Calculated properties

* c-Zr3N4, carriers: holes: PBEsol, with HSE06's band energies full-matrix-element hole mobility along the axis where it is largest 160 cm²/(V s), product of the hole mobility and the 3/2 power of the relative DOS effective mass 210 cm²/(V s), hole transport relaxation time τ_h 74 fs, magnitude of the Seebeck coefficient at a hole concentration of 10¹⁸ cm⁻³ in that model 470 μV/K, relative contribution of acoustic modes to the resistivity of holes, to the nearest 5% 15 %, valence-band DOS mass m*_DOS based on HSE06 band energies 1.19 m₀
* CaAl2Si2-type BaMg2As2, carriers: holes: PBEsol, with HSE06's band energies full-matrix-element hole mobility along the axis where it is largest 81 cm²/(V s), μ_h ⊥ c (tetragonal, trigonal or hexagonal) 81 cm²/(V s), hole mobility parallel to the c axis of a uniaxial crystal 50 cm²/(V s), product of the hole mobility and the 3/2 power of the relative DOS effective mass 33 cm²/(V s), hole transport relaxation time τ_h 23 fs, magnitude of the Seebeck coefficient at a hole concentration of 10¹⁸ cm⁻³ in that model 430 μV/K